Computed values

Calculations on a foreign Ag atom on the (100) crystal face of Cu (Fm-3m) (unreconstructed vicinal (9 -1 1) surface, steps along [011], terrace width 11.4 Å, one Ag atom per 7.6 Å of step length) with r2SCAN+rVV10 on rescaled PBEsol geometries (remark: not checked against measurements; the binding is too near zero to tell its sign) yield an energy gain on moving from the preferred terrace site to the preferred step site (positive if more stable at the step) of 0.04 eV, a change in step formation energy per unit length when Ag moves from a terrace site to a step site of -5 meV/Å, a log10 of the step-to-terrace site occupancy ratio (most stable site of each, dilute Boltzmann estimate at 25 °C) of 0.6, a log10 of the step-to-terrace site occupancy ratio (most stable site of each, dilute Boltzmann estimate at 200 °C) of 0.4 and a log10 of the step-to-terrace site occupancy ratio (most stable site of each, dilute Boltzmann estimate at 400 °C) of 0.3. Calculations on a foreign Ag atom on the (0001) crystal face of Ru (P6_3/mmc) (A step (close-packed, square microfacet) of the unreconstructed stepped (01-19) surface, 10.5 Å mean terrace width, A/B steps alternating, 1 Ag every 8.1 Å along the step) with DFT-PBEsol (remark: not checked against measurements) yield an energy gain on moving from the preferred terrace site to the preferred step site (positive if more stable at the step) of 0.50 eV, a change in step formation energy per unit length when Ag moves from a terrace site to a step site of -62 meV/Å, a log10 of the step-to-terrace site occupancy ratio (most stable site of each, dilute Boltzmann estimate at 25 °C) of 8.4, a log10 of the step-to-terrace site occupancy ratio (most stable site of each, dilute Boltzmann estimate at 200 °C) of 5.3 and a log10 of the step-to-terrace site occupancy ratio (most stable site of each, dilute Boltzmann estimate at 400 °C) of 3.7.